Crystal & Symmetry & Functional & ΔH$_f$ [eV/atom] \\
\hline
MnAcO$_3$ & Imma & r2SCAN meta-GGA & -3.02 \\